{"compound": "0.25 ML O(fcc)/Ir(111)-(2×2)", "system": "surface Ir atom (bonded to 9 Ir, and to N of the adsorbate; 1.2 Å below the adsorbate-free surface's top heavy atom) beside intact adsorbed N2H4, surface coverage 0.98 nm⁻²", "method": "r²SCAN ΔSCF on r²SCAN+rVV10 geometries", "E_B(Ir 4f7/2) (E_F = 0, calibrated to one experimental line) [eV]": 60.55, "ΔBE(Ir 4f7/2) vs. the substrate peak [eV]": -0.26, "initial-state contribution to the substrate-referenced iridium 4f7/2 binding-energy shift [eV]": -0.40, "Ir 4f7/2 XPS shift due to final-state effects, measured from the substrate's own peak [eV]": 0.14}